DFT results

formula; space group; theory; net moment [μB per atom]
LaSbS3; P2_1/c; r2SCAN+D4; 0.00
Bi2Mn2O7; Fd-3m; r2SCAN; 0.00
Ge2As2Te5; P-3m1; HSE06+D3; 0.00
SrPt2Bi2; P2_1/m; r2SCAN; 0.00
LaIr3B2; P6/mmm; r2SCAN; 0.00
Cu2Ga2Te3Se; C2; r2SCAN; 0.00
Ba7PbCu24O32; Fmmm; r2SCAN+U; 0.00
Zr5C4; R-3m; PBEsol; 0.00
ZrS3; P2_1/m; vdW-DF3-opt2; 0.00
Mg7HgZn8Si16As32; I-4; r2SCANh; 0.00
FeSb3O6; Cmc2_1; r2SCAN+U; 0.00
Cu2ZnSiSe2S2; Pmn21; r2SCAN; 0.00
Y4AlSe3; I4/mmm; r2SCAN; 0.00
TiRuO4; Cmmm; r2SCAN; 0.00
Al2GeTe; I-42d; r2SCAN+rVV10; 0.00
Zn4Te3Se; P-43m; r2SCAN; 0.00